| Compound | System | Functional | Remark | Result |
|---|---|---|---|---|
| amorphous-phase InGaZnO4 | O atom (bonded to 1 In and 3 Zn; 3.87 Å from the defect) at an O vacancy (charge +2; the missing O was bonded to 3 In; nearest metals In at 2.1 Å, In at 2.2 Å, In at 2.4 Å, Ga at 3.2 Å and In at 3.3 Å) | r2SCAN meta-GGA | such values missed their lab check; a learned potential made the glass | quadrupole coupling C_Q of ¹⁷O -2.53 MHz; field-gradient asymmetry η 0.80 |
| amorphous In-Ga-Zn oxide (In:Ga:Zn = 1:4:1) | O atom (bonded to 2 In, 1 Ga and 1 Zn; 2.46 Å from the defect) at interstitial H (charge +1; as a hydroxyl; nearest metals Zn at 2.4 Å, In at 2.7 Å, In at 2.8 Å, Zn at 2.9 Å and Ga at 3.2 Å) | LAK on r2SCAN geometries | such values missed their lab check; a learned potential made the glass | quadrupole coupling C_Q of ¹⁷O -2.68 MHz |